Calculated properties

Compound & Space group & Case & Functional & Remark & Result \\
\hline
Hf2VS3Se3 & Cm & sheet, 1 layer & r2SCAN+D3(BJ) & - & density of states within about 0.2 eV of the Fermi level 0.319 states/eV per atom; spin polarisation near the Fermi level 81.87 %; largest spin moment on one atom 1.275 μB \\
MoCr₈ & - & thin film exposing the (101) face, approx. thickness: 8 Å, orientation: {310} (parent cubic basis), substitution: W for outermost Cr & DFT (r2SCAN) & - & density of states within about 0.2 eV of the Fermi level 0.864 states/eV per atom \\
Mn₃C₂ & R3̄c & (0001) surface plane, 8.8 Å slab & DFT (r2SCAN) & - & density of states within about 0.2 eV of the Fermi level 0.378 states/eV per atom; spin polarisation near the Fermi level -75.72 %; largest spin moment on one atom 2.857 μB \\
Ba3In2Ge2 & Immm & - & BEEF-vdW & - & density of states within about 0.2 eV of the Fermi level 0.430 states/eV per atom \\
KRh₂As₂ & I4/mmm & - & r2SCAN+SOC & - & density of states within about 0.2 eV of the Fermi level 0.309 states/eV per atom \\
YPd₂Sb & P6₃/mmc & (112̄0) surface plane, 11.3 Å slab & DFT (PBEsol) & - & density of states within about 0.2 eV of the Fermi level 0.595 states/eV per atom \\
PtSTe & P21/m & (001) surface, 13.4 Å film & TM & - & density of states within about 0.2 eV of the Fermi level 0.289 states/eV per atom \\
Ca₂Pd₂Au₃ & C2/m & - & HISS & - & density of states within about 0.2 eV of the Fermi level 0.252 states/eV per atom \\
orthorhombic MnNiGe & Pnma & (010) surface, 7.3 Å film & DFT (r2SCAN) & doubtful & density of states within about 0.2 eV of the Fermi level 0.541 states/eV per atom \\
Sc₅PdGa₄ & P4/mmm & - & BEEF-vdW & - & density of states within about 0.2 eV of the Fermi level 0.463 states/eV per atom \\
Ti₂Co & I4/mmm & (100) surface plane, 11.8 Å slab & BLYP & - & density of states within about 0.2 eV of the Fermi level 1.173 states/eV per atom; spin polarisation near the Fermi level -1.61 %; largest spin moment on one atom 0.557 μB \\
FeCoPt & I4mm & (110) surface plane, 7.6 Å slab & DFT (PBEsol) & - & density of states within about 0.2 eV of the Fermi level 1.195 states/eV per atom; spin polarisation near the Fermi level -56.68 %; largest spin moment on one atom 2.988 μB \\